First-principles data

Calculations on NiAl (CsCl prototype), Σ5 (310)[001] symmetric tilt GB, Zn on Ni site (solute coverage of one atom per 0.78 nm²) with DFT (PBEsol) (remark: not checked against measurements) yield an energy of the solute at its most stable segregation site minus that on a substitutional site in bulk NiAl of -0.63 eV.